When tetragonal HfAgCu (#129) is calculated with HSE06, the wavenumber of the lowest-lying optical phonon at the Brillouin zone centre (negative if imaginary) is 73.73 cm-1. When rhombohedral In$_{2}$GaAl$_{2}$As$_{5}$ (#160) (at 1 GPa) is calculated with PBEsol (remark: without LO-TO splitting), the highest-frequency Γ mode without LO–TO splitting is 372 cm-1. We ran OFR2 on tetragonal ZrV$_{2}$Ru$_{3}$ (#123) (remark: doubtful: it includes the strain energy of another functional's geometry) and found that its enthalpy of formation is -0.35 eV/atom. We ran r2SCAN-L on LuGeBi (Cmcm) and found that its cell volume per atom is 24.7 Å3/atom. When rhombohedral Zr$_{6}$AlN (#148) is calculated with HSE06, the electronic DOS in a window of about ±0.2 eV centered on the Fermi energy is 0.651 states/eV per atom. We ran PBEsol on trigonal Sc$_{3}$In$_{2}$GaN$_{6}$ (#164) and found that its long-wavelength index of refraction (isotropic average) is 3.018 and its optical birefringence (extraordinary minus ordinary) is -0.072. We ran PBEsol on tetragonal scheelite LuNbO$_{4}$ and found that its ε$_{s}$ is 23.2. When LuNbO4 (C2/c) is measured, the static permittivity is 17.4 (ceramic, microwave frequency (GHz)). When CaGeO$_{3}$ perovskite (#62) (under uniaxial strain of +0.5% in the [001] direction) is calculated with PBEsol, the elastic strain energy is 0.200 meV atom⁻¹ and the axial stress under uniaxial loading (tensile positive) is 1.237 GPa. When tetragonal AgCd$_{2}$GaSe$_{4}$ (#82) is calculated with PBEsol, the cell volume per atom is 26.2 Å3/atom. When monoclinic NaSr$_{2}$AcTeSe$_{3}$ (#6) is calculated with HSE06, the average distance between Te and its 6 nearest neighbours is 3.245 Å and the average distance between Se and its 6 nearest neighbours is 3.157 Å. We ran TASK on monoclinic BaCa$_{2}$Pb$_{3}$S$_{6}$ (#12) and found that its electron effective mass m* is 0.42 m₀. We ran WC on Ta3Mo5 (Fmmm) and found that its electronic DOS in a window of about ±0.2 eV centered on the Fermi energy is 0.505 states/eV per atom.